{"compound": "Cd5S3SeTe(010) surface", "space_group": "Imm2", "system": "4.3 Å thick layer", "method": "HSE06", "surface energy [J/m2]": 0.26}
{"compound": "Fe9Ge(010) surface", "space_group": "C2/m", "system": "4.0 Å thick layer", "method": "PBEsol", "surface energy [J/m2]": 2.58}
{"compound": "LaIrZn(11-20) surface", "space_group": "P-6m2", "system": "10.8 Å thick layer", "method": "LDA", "remark": "doubtful: it includes the strain energy of another functional's geometry", "surface energy [J/m2]": 1.31}
{"compound": "CoAsTe(001) surface", "space_group": "P213", "system": "14.8 Å thick layer", "method": "MACE-MPA-0 (machine-learned potential)", "surface energy [J/m2]": 0.67}
{"compound": "BaRh2Sb", "space_group": "R-3m", "system": "(11-20) surface, 4.5 Å film", "method": "PBEsol", "surface energy [J/m2]": 1.11}
{"compound": "Y2ScN3(11-20) surface", "space_group": "P-3m1", "system": "8.4 Å thick layer", "method": "r2SCAN+SOC", "remark": "doubtful: it includes the strain energy of another functional's geometry", "surface energy [J/m2]": 2.53}
{"compound": "VCoSi", "space_group": "Pnma", "system": "(001) surface, 10.1 Å film", "method": "optPBE-vdW", "remark": "doubtful: it includes the strain energy of another functional's geometry", "surface energy [J/m2]": 2.99}
{"compound": "KNaCd2Sb2(11-20) surface", "space_group": "P-3m1", "system": "9.6 Å thick layer", "method": "r2SCAN+rVV10", "remark": "doubtful: it includes the strain energy of another functional's geometry", "surface energy [J/m2]": 0.41}
{"compound": "Sr4Pt2Au(0001) surface", "space_group": "R-3m", "system": "8.5 Å thick layer", "method": "LDA", "remark": "doubtful: it includes the strain energy of another functional's geometry", "surface energy [J/m2]": 0.54}
{"compound": "ScZr2Co(100) surface", "space_group": "Pnma", "system": "9.2 Å thick layer", "method": "r²SCAN", "surface energy [J/m2]": 1.84}
{"compound": "Y2ScAu(100) surface", "space_group": "Imm2", "system": "3.6 Å thick layer", "method": "r²SCAN", "surface energy [J/m2]": 1.29}
{"compound": "Ta2Fe3Ga(10-10) surface", "space_group": "P63/mmc", "system": "4.2 Å thick layer", "method": "PBEsol", "surface energy [J/m2]": 3.34}
{"compound": "Nb3As2P(010) surface", "space_group": "Imm2", "system": "5.1 Å thick layer", "method": "PBEsol", "surface energy [J/m2]": 2.83}
{"compound": "thortveitite-type scandium pyrogermanate(110) surface", "space_group": "C2/m", "system": "5.1 Å thick layer", "method": "r²SCAN", "surface energy [J/m2]": 1.05}
{"compound": "Ti2TaW2Mo4(100) surface", "space_group": "C2/m", "system": "12.7 Å thick layer", "method": "r2SCAN+SOC", "surface energy [J/m2]": 3.19}
{"compound": "CaMgS2(001) surface", "space_group": "Cmcm", "system": "13.7 Å thick layer", "method": "PBEsol", "surface energy [J/m2]": 0.36}
{"compound": "Ti2Cr2C3", "space_group": "C2/m", "system": "(001) surface, 9.6 Å film", "method": "PBEsol", "surface energy [J/m2]": 2.54}
{"compound": "TaV4Mo5(101) surface", "space_group": "P4/mmm", "system": "9.0 Å thick layer", "method": "r²SCAN", "surface energy [J/m2]": 3.13}
{"compound": "Al5As3Sb2(11-20) surface", "space_group": "R3m", "system": "8.3 Å thick layer", "method": "LDA", "remark": "doubtful: it includes the strain energy of another functional's geometry", "surface energy [J/m2]": 0.73}
{"compound": "Au4Zn(10-11) surface", "space_group": "R-3m", "system": "10.0 Å thick layer", "method": "r2SCAN+D4", "surface energy [J/m2]": 1.13}
{"compound": "Ba2AuCu(010) surface", "space_group": "Amm2", "system": "9.1 Å thick layer", "method": "r2SCAN+D3(BJ)-ATM", "remark": "doubtful: it includes the strain energy of another functional's geometry", "surface energy [J/m2]": 0.66}
{"compound": "CaYPt4Sn2(11-20) surface", "space_group": "P-6m2", "system": "11.3 Å thick layer", "method": "rev-vdW-DF2", "remark": "doubtful: it includes the strain energy of another functional's geometry", "surface energy [J/m2]": 1.24}
{"compound": "Ag2CdGeS4(100) surface", "space_group": "I-42m", "system": "13.9 Å thick layer", "method": "PBEsol", "surface energy [J/m2]": 0.66}
{"compound": "Tl4InBr5(100) surface", "space_group": "I4/m", "system": "15.5 Å thick layer", "method": "vdW-DF3-opt1", "remark": "doubtful: it includes the strain energy of another functional's geometry", "surface energy [J/m2]": 0.20}
{"compound": "YbNi4As2(001) surface", "space_group": "P42/mnm", "system": "9.2 Å thick layer", "method": "PET-OMat-S (machine-learned potential)", "surface energy [J/m2]": 1.51}
{"compound": "Nb5VW4(101) surface", "space_group": "P4/mmm", "system": "9.4 Å thick layer", "method": "r²SCAN", "surface energy [J/m2]": 3.28}
{"compound": "LaSc2Ga4(100) surface", "space_group": "Immm", "system": "8.1 Å thick layer", "method": "PET-MAD-S 1.6 (machine-learned potential)", "surface energy [J/m2]": 1.37}
{"compound": "NpAsS", "space_group": "P4/nmm", "system": "(100) surface, 7.6 Å film", "method": "PET-OMat-S (machine-learned potential)", "surface energy [J/m2]": 1.00}
{"compound": "Ba2MgSn6(11-20) surface", "space_group": "P-3m1", "system": "13.9 Å thick layer", "method": "vdW-DF", "remark": "doubtful: it includes the strain energy of another functional's geometry", "surface energy [J/m2]": 0.51}
{"compound": "CsKO(001) surface", "space_group": "C2/m", "system": "20.3 Å thick layer", "method": "PBEsol", "surface energy [J/m2]": 0.16}
{"compound": "VW8(100) surface", "space_group": "I4/mmm", "system": "18.8 Å thick layer", "method": "r²SCAN", "surface energy [J/m2]": 4.31}
{"compound": "CaCoMnGe2(100) surface", "space_group": "I-4m2", "system": "7.9 Å thick layer", "method": "WC", "remark": "doubtful: it includes the strain energy of another functional's geometry", "surface energy [J/m2]": 1.65}